{"formula": "Fe₂RhPd₃", "sg": "Cmmm, orthorhombic", "xc": "r²SCAN", "local magnetic moment on Fe [μB]": 3.47, "local magnetic moment on Rh [μB]": 0.94}
{"formula": "Zr₄PtAl", "sg": "I422, tetragonal", "xc": "r²SCAN", "mean Zr Bader volume [Å3]": 19.2, "mean Pt Bader volume [Å3]": 28.1, "mean Al Bader volume [Å3]": 18.1}
{"formula": "Sc₁₄ZrNb", "sg": "Amm2, orthorhombic", "xc": "r²SCAN", "scandium 3d density of states at the Fermi energy per eV per scandium atom": 0.69, "zirconium 4d density of states at the Fermi energy per eV per zirconium atom": 1.48, "niobium 4d density of states at the Fermi energy per eV per niobium atom": 0.86}
{"formula": "Cs₂CaEuSb₂", "sg": "P-4m2, tetragonal", "xc": "r²SCAN+rVV10", "mean Bader charge on cesium atoms [e]": 0.69, "mean Bader charge on calcium atoms [e]": 1.38, "mean Bader charge on europium atoms [e]": 1.21, "mean Bader charge on antimony atoms [e]": -1.98}
{"formula": "YMgNi2Ge2", "sg": "P-3m1", "xc": "r²SCAN", "Re(ε) at 633 nm": -1.5, "dielectric loss factor ε″ at 633 nm wavelength": 11}
{"formula": "BaMg₂Ge₂", "sg": "I4/mmm, tetragonal", "xc": "r²SCAN", "remark": "metallic, and in good metals electrons carry most of the heat", "electronic contribution to the thermal conductivity at room temperature (Wiedemann–Franz law) [W/(m K)]": 11, "Pugh's ductility index (B/G)": 1.19, "longitudinal sound velocity [km/s]": 4.80, "sound velocity vT (shear mode) [km/s]": 3.02, "Debye-averaged speed of sound [km/s]": 3.32, "characteristic Debye temperature Θ [K]": 340, "κL,min [W/(m K)]": 0.71}
{"formula": "K₂RhCl₂F₄", "sg": "I4/mmm, tetragonal", "xc": "r²SCAN shifted to the HSE06 gap", "long-wavelength index of refraction": 1.71, "ε∞": 2.92, "n(589 nm)": 1.77, "long-wavelength birefringence": 0.169, "optical anisotropy Δn (589 nm)": 0.192, "absorption threshold for vertical transitions at α = 1 μm⁻¹ [eV]": 2.32}
{"formula": "CaZnOS", "sg": "Pca2₁, orthorhombic", "xc": "r²SCAN shifted to the HSE06 gap", "absorption threshold for vertical transitions at α = 1 μm⁻¹ [eV]": 3.79, "theoretical E_onset − Eg [eV]": 0.10, "absorption threshold for vertical transitions at α = 10 μm⁻¹ [eV]": 4.59, "direct contribution to the absorption coefficient at 589 nm [per μm]": 0.00, "maximum theoretical PV efficiency for a 0.5-micrometer-thick absorber (direct absorption only) [%]": 0.4}
{"formula": "Sr2LaBiO6", "sg": "R-3", "xc": "r²SCAN shifted to the HSE06 gap", "refractive index at 589 nm (E ⊥ c)": 2.04, "c-axis refractive index at 589 nm": 2.01}
{"formula": "Tl₃SmBi₂S₆", "sg": "C2/m, monoclinic", "xc": "r²SCAN+rVV10", "nearest-neighbour bond length d(Sm–S) [Å]": 2.81, "nearest-neighbour bond length d(Bi–S) [Å]": 2.83, "nearest-neighbour bond length d(Tl–S) [Å]": 3.19}
{"formula": "NaLiPtF₆", "sg": "P-31c, trigonal", "xc": "r²SCAN shifted to the HSE06 gap", "long-wavelength index of refraction": 1.60, "ε∞": 2.54, "n(589 nm)": 1.61, "long-wavelength birefringence": 0.022, "optical anisotropy Δn (589 nm)": 0.023, "Abbe number (νd)": 45}
{"formula": "Cs2ScInTe4", "sg": "Fddd", "xc": "r²SCAN+rVV10", "nearest-neighbour bond length d(Sc–Te) [Å]": 2.78, "nearest-neighbour bond length d(In–Te) [Å]": 2.80, "nearest-neighbour bond length d(Cs–Te) [Å]": 4.01}
{"formula": "FeAl₂F₉", "sg": "P-3m1, trigonal", "xc": "r²SCAN+U", "ab-plane effective electron mass [m_0]": 27}
{"formula": "La₄C₂Br₅", "sg": "Immm, orthorhombic", "xc": "r²SCAN+rVV10", "optical absorption per unit volume of a small spherical particle in water between 400 and 700 nm [μm²/μm³]": 15, "optical absorption per unit volume of a small spherical particle in water between 700 and 1350 nm [μm²/μm³]": 4.4}
{"formula": "KSrIrH₆", "sg": "F-43m, cubic", "xc": "r²SCAN", "electron effective mass m* [m_0]": 0.62}
{"formula": "CsSnSe₃", "sg": "P-1, triclinic", "xc": "r²SCAN+rVV10", "Pugh's ductility index (B/G)": 2.14, "longitudinal sound velocity [km/s]": 2.41, "sound velocity vT (shear mode) [km/s]": 1.29, "Debye-averaged speed of sound [km/s]": 1.44, "characteristic Debye temperature Θ [K]": 133, "κL,min [W/(m K)]": 0.27}
{"formula": "Cs₂TlCeSe₄", "sg": "P2/m, monoclinic", "xc": "HSE", "theoretical Eg [eV]": 0.66}
{"formula": "LuFe₂O₄", "sg": "Pm, monoclinic", "xc": "r²SCAN+U", "shear modulus μ [GPa]": 73.7, "Young's modulus of elasticity [GPa]": 193, "Poisson ratio (ν)": 0.31, "mass per unit volume [g/cm^3]": 7.46, "bulk modulus under hydrostatic loading [GPa]": 160, "universal anisotropy": 0.42, "expt.": "bulk modulus 170 GPa (M2 monoclinic Pm high-pressure form, powder, 298 K, high-pressure phase, extrapolated to zero pressure, synchrotron XRD)"}
{"formula": "C₆H₉N₅Pd", "sg": "P-1, triclinic", "xc": "r²SCAN+rVV10", "effective mass of electrons at an angle of 5° to the crystallographic b axis [m_0]": 4.0, "electron effective mass along a direction 7° from the reciprocal axis c* [m_0]": 5.9, "me* (9° from a*) [m_0]": 19}
{"formula": "CaLa₂S₂F₄", "sg": "I4/mmm, tetragonal", "xc": "r²SCAN", "Pugh's ductility index (B/G)": 1.99, "longitudinal sound velocity [km/s]": 5.69, "sound velocity vT (shear mode) [km/s]": 3.12, "Debye-averaged speed of sound [km/s]": 3.48, "characteristic Debye temperature Θ [K]": 401, "κL,min [W/(m K)]": 0.99}
{"formula": "PrZn₅", "sg": "P6/mmm, hexagonal", "xc": "r²SCAN", "ε2^inter(3 eV)": 21, "ε2^inter(5 eV)": 6.8}
{"formula": "Sr₂La₂MgRu₃O₁₂", "sg": "P1, triclinic", "xc": "HSE", "theoretical Eg [eV]": 0.47}
{"formula": "Ta₄FeB", "sg": "P4/mcc, tetragonal", "xc": "r²SCAN + spin-orbit coupling", "Ta orbital moment for magnetization along the c axis [μB]": -0.013, "Fe orbital moment for magnetization along the c axis [μB]": 0.100, "Ta orbital moment for magnetization along the a axis [μB]": -0.001, "Fe orbital moment for magnetization along the a axis [μB]": 0.041}
{"formula": "Na₂UNpN₄", "sg": "P2/m, monoclinic", "xc": "r²SCAN", "spacing between the uppermost valence band and the next one of like spin [eV]": 0.49}